{"formula": "Dy3Au3Sb4", "sg": "I-43d", "xc": "r2SCAN", "K0 [GPa]": 89}